cubic ordered Mo0.75W0.25O2 [Pm-3m, no. 221] was studied in DFT-r2SCAN, where its crystallographic density D_x equals 8.325 g/cm³, its avg. NN distance r_NN equals 2.131 Å, its a-axis length equals 4.927 Å, its average nearest-neighbor distance around Mo (CN = 8) equals 2.135 Å and its average nearest-neighbor distance around W (CN = 8) equals 2.130 Å.